Simulation summary

fcc Rh(100) roughened by a compact island of about half a monolayer of its own atoms, 116 Å² surface cell / r2SCAN meta-GGA (remark: not checked against measurements) / k∥-conserving fraction of electron reflection 0.33 / interband reflection probability of electrons 0.43
hcp Ru(10-10) with an O coverage of 4.3 atoms/nm², randomly deposited and annealed, mean of 2 samples, cut with its top layer 0.78 Å above the next, 92 Å² surface cell / r2SCAN meta-GGA (remark: not checked against measurements) / k∥-conserving fraction of electron reflection 0.41 / interband reflection probability of electrons 0.61
face-centred cubic copper (100) with 7.8 × 10¹⁸ hydrogen atoms per m², deposited randomly and annealed, arithmetic mean, n = 2 samples, simulation cell 102 Å² in area / r2SCAN meta-GGA (remark: not checked against measurements; the samples are probably one ordered structure) / k∥-conserving fraction of electron reflection 0.34 / interband reflection probability of electrons 0.00
D022 Al3Hf(112) under a thin melt-quenched TiN layer, surface cell of 116 Å², layer of 45 atoms/nm², ensemble average over 2 samples / r2SCAN meta-GGA (remark: not checked against measurements; a learned potential made the layer; so thin a layer can crystallize, which makes the result depend on the cell) / k∥-conserving fraction of electron reflection 0.37 / interband reflection probability of electrons 0.36
Al-terminated θ-CuAl2(001) roughened by 0.5 monolayer of its own atoms on random lattice sites, arithmetic mean, n = 2 samples, simulation cell 144 Å² in area / r2SCAN meta-GGA (remark: not checked against measurements) / k∥-conserving fraction of electron reflection 0.52 / interband reflection probability of electrons 0.40
bcc W(100) with one surface W vacancy per cell, lateral cell area of 161 Å² / r2SCAN meta-GGA (remark: not checked against measurements; the bare face reconstructs in this cell) / k∥-conserving fraction of electron reflection 0.63 / interband reflection probability of electrons 0.35
O-covered RuAl(110) (CsCl structure type), 4.0 O atoms nm⁻², random deposition followed by annealing, arithmetic mean, n = 2 samples, simulation cell 101 Å² in area / r2SCAN meta-GGA (remark: not checked against measurements) / k∥-conserving fraction of electron reflection 0.47 / interband reflection probability of electrons 0.45
CsCl-type RhAl(110) roughened by a compact island of about half a monolayer of its own atoms, lateral cell area of 100 Å² / r2SCAN meta-GGA (remark: not checked against measurements; a wider cell would probably scatter more) / k∥-conserving fraction of electron reflection 0.65 / interband reflection probability of electrons 0.22
C54 TiSi2(001) with a flat, clean surface, 157 Å² surface cell, with a the shortest axis and c the longest / r2SCAN meta-GGA (remark: not checked against measurements; the bare face reconstructs in this cell) / k∥-conserving fraction of electron reflection 0.79 / interband reflection probability of electrons 0.26
Si-terminated fluorite CoSi2(100) with one adsorbed O atom per cell, 113 Å² surface cell / r2SCAN meta-GGA (remark: not checked against measurements; the bare face reconstructs in this cell) / k∥-conserving fraction of electron reflection 0.52 / interband reflection probability of electrons 0.45
bcc Mo(211) with a single N adatom per supercell, lateral cell area of 146 Å² / r2SCAN meta-GGA (remark: not checked against measurements) / k∥-conserving fraction of electron reflection 0.70 / interband reflection probability of electrons 0.26